[r2SCAN meta-GGA] interstitial H in amorphous InGaZnO4 of low density (4.75 g/cm³), 168-atom sample no. 2, Fermi level at the conduction band minimum, against ½H2 (remark: a learned potential made the glass; not checked against measurements; includes a lasting rearrangement of the glass): lowest formation energy over all sites for a hydroxyl next to two trapped electrons at charge -1 = -0.44 eV
[PBE0-D3(BJ)//ωB97X-D3(BJ)] abstraction reaction Ta(CH3)3Cl2 + H → Ta(CH3)3Cl + HCl in the gas phase (remark: the same calculation in ωB97M-V missed its lab check on transition metals' reaction enthalpies; strong spin-orbit coupling is left out): ΔH_rxn at 298 K = -2.8 kJ mol⁻¹
[r2SCAN on HSE06 geometries] hexagonal GaN, point defect Ti_{i}, charge +3, spin 1/2, about Cs symmetry, nucleus: Ga with 4 N at 1.91 to 2.01 Å, 2.81 Å from the atom with the most spin (remark: the isotropic part lacks core polarization; in a test radical the isotropic part was over 25% off the all-electron value): A_iso(⁶⁹Ga) = 39.0 MHz, ⁶⁹Ga anisotropic hyperfine parameter b (A∥ = a + 2b) = 1.47 MHz
[CCSD(T)//ωB97X-D3(BJ)] gas-phase ion-pair formation e⁻ + CaMe2 → CaMe⁺ + CH3⁻ + e⁻ (remark: not checked against measurements): 0 K thermochemical threshold energy = 7.65 eV
[ωB97M-V//PBE0-D3(BJ)] gas-phase reaction WO2HI → WO2 + HI (remark: not checked against measurements; the saddle lies below the separated products; spin-contaminated): ΔH‡ (298 K), one step = 315.2 kJ mol⁻¹, ΔG^‡ for one step at 298 K, 1 bar = 310 kJ mol⁻¹, ΔG^‡ for one step at 500 K, 1 bar = 308 kJ mol⁻¹, ΔG^‡ for one step at 700 K, 1 bar = 306 kJ mol⁻¹
[r2SCAN molecular dynamics] Si0.5Ge0.5(100)-(2×1), with one Cl on each dimer atom, recoil ejection of Cl from the surface, kick along the outward normal to the Cl atom, which has 1 Cl-Si bond to the surface and lies 0.11 Å below the highest atom, 1.22 nm² cell at 0 K, one trajectory after a recoil of 5.278 eV: E_kin,⊥ of the Cl atom at 10.02 fs = 4.24 eV, E_kin,⊥ of the Cl atom at 22.23 fs = 2.79 eV, E_kin,⊥ of the Cl atom at 37.58 fs = 1.62 eV, E_kin,⊥ of the Cl atom at 58.19 fs = 0.82 eV, E_kin,⊥ of the Cl atom at 82.04 fs = 0.50 eV
[r2SCAN meta-GGA] Al on Hf's site in a stack of orthorhombic Hf0.5Zr0.5O2 between W(001) electrodes, 3.1 Å from the electrode's outer plane at interface 1, in the orthorhombic Hf0.5Zr0.5O2, at a site bonded to 6 O, 7.5×10¹³ per cm² (remark: one site in one model; another form of the defect shifts it differently; only its sign was checked against measurements): electron barrier shift (positive for an increase in effective work function) = -0.02 eV
[HSE06 on r2SCAN geometries] amorphous phase of In-Ga-Zn-O with 1:1:4 cation stoichiometry, In atom (neighbours O at 2.08, 2.13, 2.15, 2.17 and 2.32 Å; nearest metal Ga at 3.02 Å; 3.09 Å from the defect) at an O vacancy (charge +1; the missing O was bonded to 2 In and 2 Zn; nearest metals In at 1.7 Å, Zn at 2.0 Å, Zn at 2.3 Å, Ga at 3.0 Å and In at 3.1 Å) (remark: a learned potential made the glass; this form is never the stable one in HSE06): atomic s spin population ρs in the PAW sphere = 0.002 electrons, p-projected spin density integrated over the atomic PAW sphere = -0.001 electrons, d spin density integrated over the atom's PAW sphere = 0.000 electrons